harmonic transition-state theory on r2SCAN+rVV10//rev-vdW-DF2 predicts that the reaction Si2Cl6* → 2 SiCl3* on Si-terminated CoSi2(111) precovered with 0.7 iPr-dad per nm² (1.49 nm² cell, iPr-dad: 1,4-diisopropyl-1,4-diazabutadiene) (remark: the same calculation in rev-vdW-DF2 missed its lab check on clean surfaces' barriers; only an estimate, as no saddle converged; may be too fast, as any rise to the separated fragments isn't counted) has a log10(k<sub>1</sub>/s⁻¹), forward step, T = 200 °C of -1.7, a log10(k<sub>1</sub>/s⁻¹), forward step, T = 300 °C of 0.8, a log10(k<sub>1</sub>/s⁻¹), forward step, T = 400 °C of 2.5 and a log₁₀ of the reaction probability per gas-surface collision at 300 °C, without blocking by the layer of -10.4.
HSE06 ΔSCF on r2SCAN+rVV10 geometries predicts that a Ti atom (in C4H13N2OTi; bonded to O and 2 N, and to 2 O of the surface) of the adsorbed product of the step O-Ti(NMe2)3* + H2O → O-Ti(NMe2)2(OH)* + HNMe2 (earlier: Ti(NMe2)4 binds at O-H and loses NMe2 as HNMe2) on amorphous Ta<sub>2</sub>O<sub>5</sub> with 4.7 OH groups/nm² (at a coverage of 0.79/nm²) (remark: its lab check passed, but had no case like this; one small patch, and a learned potential made the glass; the surface is metastable, as it has a lower form; its calibration, in a metal, may not carry over; the product may have lower forms; less sure for a transition metal in a compound) has a Ti 2p3/2 binding energy (referenced to the vacuum level of the adsorbate-free surface, calibrated to one measured line) of 461.62 eV.